| compound | method | remark | thermochemical threshold energy at 0 K [eV] |
|---|---|---|---|
| gas-phase dissociative ionization e⁻ + Mo(EtCp)H2 → MoH2 + EtCp⁺ + 2 e⁻ | ωB97M-V//ωB97X-D3(BJ) | not checked against measurements; a ground state's spin is unsure | 11.42 |